Simulation summary

ωB97M-V//r²SCAN+rVV10 predicts that SiMe3(OMe) adsorbed on bare Si(100), with buckled dimers (p(2×2)) (coverage 0.85 per nm², reacted: split into SiC3H9O (on Si) and CH3 (on Si), 1 C-O bond opened) (remark: the same calculation in r2SCAN+rVV10 missed its lab check; other products may be lower) has a reactive adsorption energy from the gas (negative if exothermic) of -4.49 eV.
rev-vdW-DF2 gives SiH3(NMe2) adsorbed on Mo(110), with half a layer of O in threefold hollows (2×1) (coverage 0.89 per nm², reacted: split into SiC2H8N (on Mo and O) and H (on Mo), 1 Si-H bond opened) (remark: not checked against measurements; other products may be lower) a reactive adsorption energy from the gas (negative if exothermic) of -1.75 eV.
ωB97M-V//r²SCAN+rVV10 predicts that WF6 adsorbed on a bare AlN(10-10) slab (coverage 1.08 per nm², reacted: split into WF4 (on Al and N) and 2 × F (on Al), 2 W-F bonds opened) (remark: not checked against measurements; other products may be lower) has a reactive adsorption energy from the gas (negative if exothermic) of -6.88 eV.
r²SCAN+rVV10 gives SiH3Cl on clean anatase TiO2(101) (coverage 0.86 per nm², reacted: split into SiH3 (on O) and Cl (on Ti), 1 Si-Cl bond opened) (remark: not checked against measurements; other products may be lower) a reactive adsorption energy from the gas (negative if exothermic) of -1.23 eV.
RPBE-D3//r²SCAN+rVV10 predicts that NH3 adsorbed on chlorinated α-Al2O3(0001), with 5.1 terminal Cl and 5.1 bridging OH per nm² (coverage 0.73 per nm², reacted: NH4 (with H from the surface, unbound)) (remark: not checked against measurements; other products may be lower) has a reactive adsorption energy from the gas (negative if exothermic) of -1.57 eV.
ωB97M-V//r²SCAN+rVV10 gives O2(ads) on a-SiO2, Si-CH3 site density 4.1 /nm² (coverage 0.69 per nm², reacted: CH3O2 (with CH3 from the surface, on Si)) (remark: not checked against measurements; one small patch, and a learned potential made the glass; other products may be lower) a reactive adsorption energy from the gas (negative if exothermic) of -1.81 eV.
ωB97M-V//r²SCAN+rVV10 gives EtSH adsorbed on bare monoclinic HfO2(-111) (coverage 0.76 per nm², reacted: split into C2H5S (on Hf) and H (on O), 1 S-H bond opened) (remark: not checked against measurements; other products may be lower) a reactive adsorption energy from the gas (negative if exothermic) of -1.75 eV.
r²SCAN+rVV10 gives AlMe3 adsorbed on W(110), with half a layer of O in threefold hollows (2×1) (coverage 0.88 per nm², reacted: split into AlC2H6 (on O) and CH3 (on W), 1 Al-C bond opened) (remark: not checked against measurements; counts from the monomer, though the vapour can be largely dimers; other products may be lower) a reactive adsorption energy from the gas (negative if exothermic) of -2.45 eV.
r²SCAN+rVV10 predicts that WF6 adsorbed on a bare RuAl(110) slab (coverage 1.00 per nm², reacted: split into WF4 (on Al and Ru) and 2 × F (on Al and Ru), 2 W-F bonds opened) (remark: this method missed its lab check; other products may be lower) has a reactive adsorption energy from the gas (negative if exothermic) of -2.74 eV.
rev-vdW-DF2 predicts that SOCl2 on bare C54-phase TiSi2(001) (coverage 0.64 per nm², reacted: split into S (on Si and Ti), O (on Si and Ti) and 2 × Cl (on Ti), 1 S-O and 2 S-Cl bonds opened) (remark: not checked against measurements; the thin slab distorts; the surface is metastable, as it has a lower form) has a reactive adsorption energy from the gas (negative if exothermic) of -9.48 eV.
vdW-DF2 gives SiF2 adsorbed on a bare NiSi(010) slab, Pnma convention with the shortest lattice constant along b (coverage 0.89 per nm², reacted: split into SiF (on Ni and Si) and F (on Si), 1 Si-F bond opened) (remark: not checked against measurements; the thin slab distorts; the surface is metastable, as it has a lower form; other products may be lower) a reactive adsorption energy from the gas (negative if exothermic) of -1.70 eV.
r²SCAN+rVV10 predicts that HF on hydroxylated β-Ga2O3(010) (5.8 terminal and 5.8 bridging OH per nm²) (coverage 0.73 per nm², reacted: split into F (on Ga) and OH2 (with OH from the surface, unbound), 1 F-H bond opened) (remark: not checked against measurements; other products may be lower) has a reactive adsorption energy from the gas (negative if exothermic) of -1.23 eV.
ωB97M-V//r²SCAN+rVV10 gives CF3 adsorbed on Si0.5Ge0.5(100)-(2×1), with one H on each dimer atom (coverage 0.82 per nm², reacted: CHF3 (with H from the surface, unbound)) (remark: not checked against measurements; one random arrangement of the alloy; other products may be lower) a reactive adsorption energy from the gas (negative if exothermic) of -1.77 eV.
ωB97M-V//r²SCAN+rVV10 gives fluorinated wz-ZnO(10-10) (11.9 F/nm²) with adsorbed SiCl4 (coverage 0.75 per nm², reacted: split into SiCl3 (on O) and Cl (on Zn), 1 Si-Cl bond opened) (remark: not checked against measurements; the surface is metastable, as it has a lower form; other products may be lower) a reactive adsorption energy from the gas (negative if exothermic) of -1.74 eV.
RPBE predicts that C2H2 over a complete fcc-hollow H adlayer on Ru(0001) (coverage 0.99 per nm², reacted: C2H3 (with H from the surface, on Ru)) (remark: not checked against measurements; other products may be lower) has a reactive adsorption energy from the gas (negative if exothermic) of -1.20 eV.
r²SCAN+rVV10 gives dimethylaluminium chloride adsorbed on adsorbate-free Nb(110) (coverage 0.81 per nm², reacted: split into AlCH3 (on Nb), CH3 (on Nb) and Cl (on Nb), 1 Al-C and 1 Al-Cl bonds opened) (remark: this method missed its lab check; counts from the monomer, though the vapour can be largely dimers; other products may be lower) a reactive adsorption energy from the gas (negative if exothermic) of -3.64 eV.